Calculated properties

Ba2CuMoO6 in Cmc21
functional: r2SCAN+U
magnetic moment: 0.00 μ_B/atom

MgPd2Ag in I4/mmm
functional: r2SCAN
magnetic moment: 0.00 μ_B/atom

Y2PaRu2 in Immm, #71
functional: r2SCAN
magnetic moment: 0.00 μ_B/atom

CrTe in R-3m, #166
functional: r2SCAN
magnetic moment: 2.00 μ_B/atom
expt.: CrTe (P63/mmc): saturation moment per atom = 1.2 μB

Cs2BeSnTe4 in Fddd, #70
functional: r2SCAN+rVV10
magnetic moment: 0.00 μ_B/atom

Ca2Zr7O16 in C2/m, #12
functional: r2SCAN
magnetic moment: 0.00 μ_B/atom

W4PCl11 in C2/m, #12
functional: r2SCAN+U+rVV10
magnetic moment: 0.00 μ_B/atom

CaTiTa2V2Co2Ru3Sb6 in P3m1, #156
functional: PBEsol
magnetic moment: 0.00 μ_B/atom

InMoO4 in Cmmm, #65
functional: r2SCAN+U
remark: the magnetic order is undecided
magnetic moment: 0.17 μ_B/atom

YFeCoSi2 in I-4m2, #119
functional: r2SCAN
magnetic moment: 0.04 μ_B/atom

BaGe2Se5 in Fd-3m, #227
functional: r2SCAN+rVV10
magnetic moment: 0.00 μ_B/atom

PbHf3O8 in P2, #3
functional: HSE06
magnetic moment: 0.00 μ_B/atom

Sr2La in P4/nmm
functional: r2SCAN
magnetic moment: 0.00 μ_B/atom

LiY2AlB8 in Amm2, #38
functional: PBEsol
magnetic moment: 0.00 μ_B/atom

KLuMg6S8 in P-3m1, #164
functional: r2SCAN
magnetic moment: 0.00 μ_B/atom

TiV4GeB2 in I4/mcm, #140
functional: r2SCAN
magnetic moment: 0.00 μ_B/atom

BaAl2O4 in P6322, #182
functional: r2SCAN+rVV10
magnetic moment: 0.00 μ_B/atom

BaCd2BiSb in Pnma, #62
functional: rev-vdW-DF2
magnetic moment: 0.00 μ_B/atom

VO in P63/mmc, #194
functional: r2SCAN
magnetic moment: 0.00 μ_B/atom

AgCuInGaTe4 in I-4, #82
functional: r2SCAN+rVV10
magnetic moment: 0.00 μ_B/atom

HfBeGe in P63/mmc, #194
functional: r2SCAN
magnetic moment: 0.00 μ_B/atom

LiSiAsTe in Pca21
functional: r2SCAN
magnetic moment: 0.00 μ_B/atom

Mo2CuGa2Al3 in P-4m2, #115
functional: revTPSS
magnetic moment: 0.00 μ_B/atom

TlCu4S3 in P4/mmm, #123
functional: r2SCAN
magnetic moment: 0.00 μ_B/atom

MoRe3B4 in P-3m1
functional: r2SCAN
magnetic moment: 0.00 μ_B/atom

Y3ZrO6 in R-3, #148
functional: r2SCAN
magnetic moment: 0.00 μ_B/atom

CaY2Se3 in P-3m1, #164
functional: r2SCAN
magnetic moment: 0.00 μ_B/atom

Ti2NbO in P21, #4
functional: r2SCAN+rVV10
magnetic moment: 0.00 μ_B/atom

Be3GePN5 in P21
functional: r2SCAN
magnetic moment: 0.00 μ_B/atom

Mo2SiSe2S4 in P21/m, #11
functional: r2SCAN+rVV10
magnetic moment: 0.00 μ_B/atom

KBa2SrTi2Ta2O12 in P-4m2, #115
functional: r2SCAN
magnetic moment: 0.00 μ_B/atom

KNaCuAsSe4 in I-4, #82
functional: r2SCAN+rVV10
magnetic moment: 0.00 μ_B/atom